Computed values

[r²SCAN with HSE06 band edges] ZrSiO4 (space group I41/amd), Re on Si's site (remark: a further charge may be stable; the carriers may be the host's own; a charge may not be stable): lowest stable defect charge state = -5 e
[DFT-HSE06] MgAl2O4 spinel (space group Fd-3m), interstitial Ru (remark: a lower state may be missing; this method missed its lab check): lowest stable defect charge state = -2 e